Simulation summary

formula & system & method & remark & result \\
\hline
neutral complex [Mg(C2H3O2)(OH)(H2O)4] in water & octahedral, singlet, ligand bound by 1 carboxyl O; ligand, in any protonation state: acetate & ωB97M-V/SMD//B3LYP-D4 with no outer waters & - & HOMO energy -9.830 eV; LUMO energy (may be a diffuse state) 0.598 eV; continuum solvation energy -151.5 kJ/mol; dipole moment 5.15 D \\
aqueous [Sc(H3SiO4)(OH)(H2O)4]⁺ & octahedral, singlet, ligand bound by 1 O, protonated at O ×3; ligand, in any protonation state: silicate & ωB97M-V/SMD//B3LYP-D4 with no outer waters & a structure keeps a stray imaginary mode & HOMO energy -10.903 eV; LUMO energy (may be a diffuse state) 0.363 eV; continuum solvation energy -437.2 kJ/mol; dipole moment (about the center of mass) 20.13 D \\
neutral complex [Al(C2H4NO2)3] in water & octahedral, singlet, ligand bound by 3 amine N and 3 carboxyl O; ligand, in any protonation state: glycinate & ωB97M-V/SMD//B3LYP-D4 with no outer waters & - & HOMO energy -10.236 eV; LUMO energy (may be a diffuse state) 0.649 eV; continuum solvation energy -236.2 kJ/mol; dipole moment 13.52 D \\
aqueous [Ru(C6H5N3)2(H2O)4]³⁺ & octahedral, doublet, ligand bound by 2 ring N, protonated at ring N ×2; ligand, in any protonation state: benzotriazole & ωB97M-V/SMD//B3LYP-D4 with no outer waters & - & HOMO energy -9.474 eV; LUMO energy (may be a diffuse state) -2.354 eV; continuum solvation energy -1553.2 kJ/mol; dipole moment (about the center of mass) 12.97 D \\
aqueous [Cu(C6H15NO3)(H2O)]²⁺ & trigonal bipyramidal, doublet, ligand bound by 3 alcohol OH and 1 amine N, protonated at coordinated alcohol O ×3; ligand, in any protonation state: triethanolamine & ωB97M-V/SMD//B3LYP-D4 with no outer waters & a structure keeps a stray imaginary mode & HOMO energy -10.463 eV; LUMO energy (may be a diffuse state) -1.304 eV; continuum solvation energy -807.1 kJ/mol; dipole moment (about the center of mass) 2.76 D \\
CdBr(H2O)5⁺ (aq) & distorted coordination octahedron, total spin 0 & ωB97M-V/SMD//B3LYP-D4 with no outer waters & - & HOMO energy -9.603 eV; LUMO energy (may be a diffuse state) 0.294 eV; continuum solvation energy -355.9 kJ/mol; dipole moment (about the center of mass) 13.13 D \\
Fe(C3H4N2)2(H2O)4²⁺ (aq) & octahedral, quintet, ligand bound by 2 ring N, protonated at ring N ×2; ligand, in any protonation state: pyrazole & ωB97M-V/SMD//B3LYP-D4 with no outer waters & - & HOMO energy -8.855 eV; LUMO energy (may be a diffuse state) 0.489 eV; continuum solvation energy -764.5 kJ/mol; dipole moment (about the center of mass) 3.29 D \\
aqueous [TeO2(C2H4NO2)(OH)3]²⁻ & octahedral, singlet, ligand bound by 1 amine N; ligand, in any protonation state: glycinate & ωB97M-V/SMD//B3LYP-D4 with no outer waters & - & HOMO energy -9.696 eV; LUMO energy (may be a diffuse state) 0.136 eV; continuum solvation energy -885.7 kJ/mol; dipole moment (about the center of mass) 9.81 D \\
In(C2H3N3)2(OH)(H2O)3²⁺ (aq) & octahedral, singlet, ligand bound by 2 ring N, protonated at ring N ×2; ligand, in any protonation state: 1,2,4-triazole & ωB97M-V/SMD//B3LYP-D4 with no outer waters & - & HOMO energy -10.794 eV; LUMO energy (may be a diffuse state) 0.271 eV; continuum solvation energy -782.6 kJ/mol; dipole moment (about the center of mass) 7.31 D \\
aqueous [VO(H3SiO4)(H2O)4]⁺ & distorted octahedral, doublet, ligand bound by 1 O, protonated at O ×3; ligand, in any protonation state: silicate & ωB97M-V/SMD//B3LYP-D4 with no outer waters & - & HOMO energy -9.964 eV; LUMO energy (may be a diffuse state) 0.255 eV; continuum solvation energy -374.5 kJ/mol; dipole moment (about the center of mass) 15.05 D \\
Co(C6H15NO3)(H2O)2²⁺ (aq) & distorted octahedral, quartet, ligand bound by 3 alcohol OH and 1 amine N, protonated at coordinated alcohol O ×3; ligand, in any protonation state: triethanolamine & ωB97M-V/SMD//B3LYP-D4 with no outer waters & - & HOMO energy -9.606 eV; LUMO energy (may be a diffuse state) 0.534 eV; continuum solvation energy -790.9 kJ/mol; dipole moment (about the center of mass) 3.60 D \\
aqueous [Rh(C6H5N3)(H2O)5]³⁺ & octahedral, singlet, ligand bound by 1 ring N, protonated at ring N; ligand, in any protonation state: benzotriazole & ωB97M-V/SMD//B3LYP-D4 with no outer waters & - & HOMO energy -9.562 eV; LUMO energy (may be a diffuse state) -0.805 eV; continuum solvation energy -1735.5 kJ/mol; dipole moment (about the center of mass) 11.84 D \\
Fe(C5H11NO2S)(OH)(H2O)4²⁺ (aq) & octahedral, sextet, ligand bound by 1 carboxyl O, protonated at amine N; ligand, in any protonation state: L-methioninate & ωB97M-V/SMD//B3LYP-D4 with no outer waters & - & HOMO energy -8.999 eV; LUMO energy (may be a diffuse state) -1.332 eV; continuum solvation energy -855.8 kJ/mol; dipole moment (about the center of mass) 12.99 D \\
[Mn(C2O4)(OH)(H2O)3]− in water & octahedral, sextet, ligand bound by 2 carboxyl O; ligand, in any protonation state: oxalate & ωB97M-V/SMD//B3LYP-D4 with no outer waters & - & HOMO energy -8.123 eV; LUMO energy (may be a diffuse state) 0.616 eV; continuum solvation energy -456.6 kJ/mol; dipole moment (about the center of mass) 21.36 D \\
neutral complex [Hf(C6H8N3O2)(OH)3(H2O)] in water & capped octahedral, singlet, ligand bound by 1 amine N, 1 carboxyl O and 1 ring N, protonated at ring N; ligand, in any protonation state: L-histidinate & ωB97M-V/SMD//B3LYP-D4 with no outer waters & - & HOMO energy -8.924 eV; LUMO energy (may be a diffuse state) 0.743 eV; continuum solvation energy -198.1 kJ/mol; dipole moment 15.34 D \\
Pb(C6H5O2)(H2O)2⁺ (aq) & distorted seesaw, singlet, ligand bound by 1 phenolic O and 1 phenolic OH, protonated at coordinated phenolic O; ligand, in any protonation state: catecholate & ωB97M-V/SMD//B3LYP-D4 with no outer waters & - & HOMO energy -7.925 eV; LUMO energy (may be a diffuse state) 0.533 eV; continuum solvation energy -354.5 kJ/mol; dipole moment (about the center of mass) 12.49 D \\
aqueous [Mn(C4H4O6)(H2O)4]⁺ & octahedral, quintet, ligand bound by 1 alcohol O and 1 carboxyl O, protonated at alcohol O and carboxyl O; ligand, in any protonation state: L-tartrate & ωB97M-V/SMD//B3LYP-D4 with no outer waters & - & HOMO energy -10.214 eV; LUMO energy (may be a diffuse state) -1.171 eV; continuum solvation energy -448.9 kJ/mol; dipole moment (about the center of mass) 22.11 D \\
Cu(C6H18N4)(H2O)²⁺ (aq) & square pyramidal, doublet, ligand bound by 4 amine N; ligand, in any protonation state: triethylenetetramine & ωB97M-V/SMD//B3LYP-D4 with no outer waters & - & HOMO energy -9.199 eV; LUMO energy (may be a diffuse state) -0.227 eV; continuum solvation energy -767.5 kJ/mol; dipole moment (about the center of mass) 4.38 D \\
Fe(C9H6NO)(H2O)4²⁺ (aq) & octahedral, sextet, ligand bound by 1 phenolic O and 1 ring N; ligand, in any protonation state: 8-hydroxyquinolinate & ωB97M-V/SMD//B3LYP-D4 with no outer waters & a ligand is largely a radical, so the oxidation state is only formal & HOMO energy -8.388 eV; LUMO energy (may be a diffuse state) -2.640 eV; continuum solvation energy -773.6 kJ/mol; dipole moment (about the center of mass) 13.20 D \\
aqueous [Hg(C2O4)2(H2O)2]²⁻ & distorted square pyramidal, singlet, ligand bound by 3 carboxyl O; ligand, in any protonation state: oxalate & ωB97M-V/SMD//B3LYP-D4 with no outer waters & - & HOMO energy -9.296 eV; LUMO energy (may be a diffuse state) 0.286 eV; continuum solvation energy -825.0 kJ/mol; dipole moment (about the center of mass) 18.45 D \\
Cr(NH2OH)(OH)(H2O)4²⁺ (aq) & octahedral, quartet, ligand bound by 1 O on N, protonated at amine N; ligand, in any protonation state: hydroxylamine & ωB97M-V/SMD//B3LYP-D4 with no outer waters & - & HOMO energy -10.368 eV; LUMO energy (may be a diffuse state) 0.357 eV; continuum solvation energy -893.8 kJ/mol; dipole moment (about the center of mass) 3.93 D \\
neutral complex [CuI2(H2O)3] in water & doublet, square-pyramidal & ωB97M-V/SMD//B3LYP-D4 with no outer waters & - & HOMO energy -8.371 eV; LUMO energy (may be a diffuse state) -1.778 eV; continuum solvation energy -126.8 kJ/mol; dipole moment 14.19 D \\
[WO2(C9H6NO)(OH)2]− in water & distorted octahedral, singlet, ligand bound by 1 phenolic O and 1 ring N; ligand, in any protonation state: 8-hydroxyquinolinate & ωB97M-V/SMD//B3LYP-D4 with no outer waters & - & HOMO energy -7.933 eV; LUMO energy (may be a diffuse state) 0.120 eV; continuum solvation energy -294.0 kJ/mol; dipole moment (about the center of mass) 15.27 D \\
aqueous [TiO(C6H5O)(OH)3]²⁻ & distorted square pyramidal, singlet, ligand bound by 1 phenolic O; ligand, in any protonation state: phenolate & ωB97M-V/SMD//B3LYP-D4 with no outer waters & - & HOMO energy -7.872 eV; LUMO energy (may be a diffuse state) 0.930 eV; continuum solvation energy -862.7 kJ/mol; dipole moment (about the center of mass) 15.71 D \\